F on N's site with added H near the interface of Al2O3 on GaN(0001), 4.7 Å into the GaN from interface 1, the Ga face, (0001), of GaN against Al2O3
functional: r²SCAN
remark: one site in one model; its depth differs with its charge; not checked against measurements
E$_B$ for H relative to H_i 5.1 Å into GaN (E$_F$ at GaN VBM, E$_B$ > 0 bound): -0.40 eV